crystal & symmetry & system & theory & remark & largest spin moment on one atom [μB] & observed \\
\hline
rhombohedral Ca1 O4 Pu1 & R$\bar{3}$m & - & r2SCAN meta-GGA & - & 2.640 & - \\
trigonal F6 La1 Na1 Sr1 & P3 & neutral H interstitial, supercell size: 27 atoms & TASK & doubtful: differences from other cells or methods may come from unequal k-meshes, smearings or other settings & 0.421 & - \\
NaCl-type RaO & - & Cs on the Ra site, sublattice concentration 1/16 & r2SCAN meta-GGA & - & 0.107 & - \\
(110) fergusonite GdTaO$_4$ surface & C2/c & 9.6 Å thick & N12 & - & 6.751 & - \\
CuSO4 & Pnma & - & EV93 & not the ground state & 0.688 & ordered moment 0.83 μB (for Cu, 4.2 K) \\
(010) orthorhombic Ba1 F8 Mo2 surface & Immm & 8.3 Å thick & HSEsol & not the ground state & 1.921 & - \\
CrSCl & P3m1 & - & HISS & - & 3.043 & - \\
(010) orthorhombic Br1 Mn1 Sb1 Se2 surface & Pnma & 7.9 Å thick & r2SCAN meta-GGA & not the ground state & 4.499 & - \\
TlCdCrCl6 & P312 & (11-20) surface, 9.7 Å film & HSE12 & - & 2.894 & - \\
V2MnBr6 & C2/m & - & r2SCAN meta-GGA & not the ground state & 4.524 & - \\
hexagonal Se2 V1 & P6$_3$/mmc & - & HSE06+D3(BJ) & - & 1.559 & - \\
orthorhombic Cs1 Fe1 Li1 S2 & Cmme & - & r2SCAN meta-GGA & - & 3.399 & - \\
Ca1 O3 V1 & - & slab cut parallel to the (100) plane, thickness ≈ 8 Å, Se substituted for the outermost O & DFT (PBEsol) & - & 1.069 & - \\
wolframite-type MgWO$_4$ & P2/c & Ir on the W site, sublattice concentration 1/8 & DFT (PBEsol) & doubtful: two programs disagree under PBEsol & 1.124 & - \\
chalcopyrite ZnSiP$_2$ & - & Pb on the Zn site, sublattice concentration 1/8 & DFT-LDA & - & 0.000 & - \\
rhombohedral Ag1 Ba3 S6 U1 & R$\bar{3}$c & - & DFT (PBEsol) & - & 1.032 & - \\